Calculated properties

When In₂RuMgBa [P4/mmm, No. 123] is calculated with r2SCAN, the imaginary dielectric function ε2 (interband only) at 0.5 eV is 1.3, the imaginary dielectric function ε2 (interband only) at 0.75 eV is 1.6, the imaginary dielectric function ε2 (interband only) at 1 eV is 2.6, the imaginary dielectric function ε2 (interband only) at 1.25 eV is 7.1, the imaginary dielectric function ε2 (interband only) at 1.5 eV is 11 and the imaginary dielectric function ε2 (interband only) at 2 eV is 15.
When Zn₁₅Ag₄Pd [P4/mmm, No. 123] is calculated with r2SCAN, the imaginary dielectric function ε2 (interband only) at 0.5 eV is 51, the imaginary dielectric function ε2 (interband only) at 0.75 eV is 15, the imaginary dielectric function ε2 (interband only) at 1 eV is 19, the imaginary dielectric function ε2 (interband only) at 1.25 eV is 28, the imaginary dielectric function ε2 (interband only) at 1.5 eV is 26 and the imaginary dielectric function ε2 (interband only) at 2 eV is 17.
When Rh₃YSi₂ [Imma, No. 74] is calculated with r2SCAN, the imaginary dielectric function ε2 (interband only) at 0.5 eV is 33, the imaginary dielectric function ε2 (interband only) at 0.75 eV is 45, the imaginary dielectric function ε2 (interband only) at 1 eV is 37, the imaginary dielectric function ε2 (interband only) at 1.25 eV is 27, the imaginary dielectric function ε2 (interband only) at 1.5 eV is 25 and the imaginary dielectric function ε2 (interband only) at 2 eV is 22.
When GaCu₂SrSe₄ [I4̄2m, No. 121] is calculated with r2SCAN, the imaginary dielectric function ε2 (interband only) at 3 eV is 7.1 and the imaginary dielectric function ε2 (interband only) at 5 eV is 6.2.
We ran r2SCAN on Al₃Ru₄Ti [I4/mmm, No. 139] and found that its imaginary dielectric function ε2 (interband only) at 3 eV is 18 and its imaginary dielectric function ε2 (interband only) at 5 eV is 8.5.
We ran r2SCAN on Rh₄Ni₂Sc₂P [I4/mmm, No. 139] and found that its imaginary dielectric function ε2 (interband only) at 3 eV is 15 and its imaginary dielectric function ε2 (interband only) at 5 eV is 8.8.
When Pt₂PdFe [P4/mmm, No. 123] is calculated with r2SCAN, the imaginary dielectric function ε2 (interband only) at 0.5 eV is 54, the imaginary dielectric function ε2 (interband only) at 0.75 eV is 39, the imaginary dielectric function ε2 (interband only) at 1 eV is 47, the imaginary dielectric function ε2 (interband only) at 1.25 eV is 37, the imaginary dielectric function ε2 (interband only) at 1.5 eV is 33 and the imaginary dielectric function ε2 (interband only) at 2 eV is 24.
When SnNi₂Pr₂ [Immm, No. 71] is calculated with r2SCAN, the imaginary dielectric function ε2 (interband only) at 3 eV is 12 and the imaginary dielectric function ε2 (interband only) at 5 eV is 7.8.
When In₅RhMg₂ [Cmcm, No. 63] is calculated with r2SCAN, the imaginary dielectric function ε2 (interband only) at 3 eV is 12 and the imaginary dielectric function ε2 (interband only) at 5 eV is 3.2.
When BiPtDy [F4̄3m, No. 216] is calculated with r2SCAN, the imaginary dielectric function ε2 (interband only) at 3 eV is 14 and the imaginary dielectric function ε2 (interband only) at 5 eV is 11.
We ran r2SCAN on Cd₂PdCa [Pnma, No. 62] and found that its imaginary dielectric function ε2 (interband only) at 0.5 eV is 91, its imaginary dielectric function ε2 (interband only) at 0.75 eV is 55, its imaginary dielectric function ε2 (interband only) at 1 eV is 32, its imaginary dielectric function ε2 (interband only) at 1.25 eV is 21, its imaginary dielectric function ε2 (interband only) at 1.5 eV is 15 and its imaginary dielectric function ε2 (interband only) at 2 eV is 11.
We ran r2SCAN on Ga₃Zn₂Sc₂ [Cmcm, No. 63] and found that its imaginary dielectric function ε2 (interband only) at 0.5 eV is 29, its imaginary dielectric function ε2 (interband only) at 0.75 eV is 29, its imaginary dielectric function ε2 (interband only) at 1 eV is 39, its imaginary dielectric function ε2 (interband only) at 1.25 eV is 29, its imaginary dielectric function ε2 (interband only) at 1.5 eV is 27 and its imaginary dielectric function ε2 (interband only) at 2 eV is 26.